Task: estimate the detailed balance with unit sticking on r²SCAN+rVV10//rev-vdW-DF2 result for CH2NH adsorbed on Al-terminated D023-ZrAl3(110) (remark: the same calculation in rev-vdW-DF2 missed its lab check on binding energies).
Answer: log10 of the thermal desorption rate constant k_des in s⁻¹ at 200 °C -2.0, log10 of the thermal desorption rate constant k_des in s⁻¹ at 300 °C 1.4 and log10 of the thermal desorption rate constant k_des in s⁻¹ at 400 °C 3.8

Task: estimate the detailed balance with unit sticking on rev-vdW-DF2 result for SiF3N(CH3)2 adsorbed on Si-terminated Mo5Si3(110) (remark: this method missed its lab check on binding energies).
Answer: log10 of the thermal desorption rate constant k_des in s⁻¹ at 200 °C 12.1, log10 of the thermal desorption rate constant k_des in s⁻¹ at 300 °C 12.8 and log10 of the thermal desorption rate constant k_des in s⁻¹ at 400 °C 13.3